1. amorphous In-Zn oxide (In:Zn = 2:1), In atom (bonded to 6 O at 2.12 to 2.41 Å), defect-free, quenched sample 8: DFT (r2SCAN) (remark: such values missed their lab check, which had only other elements; a learned potential made the glass; the sign means little, as η is near 1) ¹¹⁵In C_Q -138 MHz, EFG asymmetry parameter η 0.99
2. a-InGaO (In:Ga = 2:1), In atom (bonded to 5 O; to 6 O without the defect; 2.24 Å from the defect) at an O vacancy (charge +2; the missing O was bonded to 2 In and 1 Ga; nearest metals In at 2.2 Å, In at 2.2 Å, Ga at 2.9 Å, In at 3.1 Å and Ga at 3.2 Å): DFT (r2SCAN) (remark: such values missed their lab check, which had only other elements; a learned potential made the glass) ¹¹⁵In C_Q -194 MHz, EFG asymmetry parameter η 0.79
3. a-InZnO (In:Zn = 5:1), In atom (bonded to 6 O; 2.57 Å from the defect) at interstitial H (charge +1; as a hydroxyl; nearest metals Zn at 2.5 Å, In at 2.6 Å, In at 2.6 Å, In at 3.0 Å and Zn at 3.2 Å): DFT (r2SCAN) (remark: such values missed their lab check, which had only other elements; a learned potential made the glass) ¹¹⁵In C_Q 228 MHz, EFG asymmetry parameter η 0.56
4. amorphous In-Ga-Zn-O (In:Ga:Zn = 4:1:1), In atom (bonded to 6 O; 3.83 Å from the defect) at an O vacancy holding one H (charge +1; as H on metal; the missing O was bonded to 2 In, 1 Ga and 1 Zn; nearest metals Ga at 1.9 Å, In at 2.3 Å, Zn at 2.5 Å, In at 2.7 Å and In at 3.9 Å): LAK on r²SCAN geometries (remark: such values missed their lab check, which had only other elements; a learned potential made the glass) ¹¹⁵In C_Q 179 MHz